First-principles data

Compound  Case  Theory  Remark  Binding energy (positive if bound) relative to interstitial H 4.9 Å into the GaN, Fermi level at mid-gap of GaN [eV]  Dissociation energy to interstitial H 4.9 Å inside the GaN, Fermi level at the bottom of the GaN conduction band [eV]
nitrogen dangling bond with three Ga neighbours plus an added H atom, near the interface of Si3N4 grown on the polar faces of GaN  1.0 Å into the GaN from interface 2, the N face, (000-1), of GaN against Si3N4  r2SCAN meta-GGA  one site in one model; the defect moves or rebonds away from this site; a lower structure may be missing; not checked against measurements  1.40  1.40